{"formula": "EuRuB", "sg": "P4/nmm", "xc": "r2SCAN+rVV10", "reflectance trough wavelength [nm]": 610, "reflectance at the dip minimum [%]": 29}
{"formula": "MgZrZn2", "sg": "P4/mmm", "xc": "r2SCAN", "reflectance trough wavelength [nm]": 420, "reflectance at the dip minimum [%]": 38}
{"formula": "BaSr2LaRh", "sg": "P4/mmm", "xc": "r2SCAN", "reflectance trough wavelength [nm]": 630, "reflectance at the dip minimum [%]": 48}
{"formula": "CaSc3Se4", "sg": "P4/mmm", "xc": "r2SCAN", "reflectance trough wavelength [nm]": 520, "reflectance at the dip minimum [%]": 4}
{"formula": "Au8Zn", "sg": "Immm", "xc": "r2SCAN", "reflectance trough wavelength [nm]": 460, "reflectance at the dip minimum [%]": 38}
{"formula": "Li5HgCd4", "sg": "P4/mmm", "xc": "r2SCAN", "reflectance trough wavelength [nm]": 600, "reflectance at the dip minimum [%]": 78}
{"formula": "TiIr5Al4", "sg": "P4/mmm", "xc": "r2SCAN", "reflectance trough wavelength [nm]": 390, "reflectance at the dip minimum [%]": 42}
{"formula": "Ti2Pd3In", "sg": "P-3m1", "xc": "r2SCAN", "reflectance trough wavelength [nm]": 480, "reflectance at the dip minimum [%]": 40}
{"formula": "Sc4Pd2CuAg", "sg": "R-3m", "xc": "r2SCAN", "reflectance trough wavelength [nm]": 480, "reflectance at the dip minimum [%]": 21}
{"formula": "MnAgAuAl", "sg": "F-43m", "xc": "r2SCAN", "reflectance trough wavelength [nm]": 550, "reflectance at the dip minimum [%]": 34}
{"formula": "AcGa", "sg": "Cmcm", "xc": "r2SCAN", "reflectance trough wavelength [nm]": 400, "reflectance at the dip minimum [%]": 48}
{"formula": "CaY5Au6", "sg": "Cmmm", "xc": "r2SCAN", "reflectance trough wavelength [nm]": 450, "reflectance at the dip minimum [%]": 28}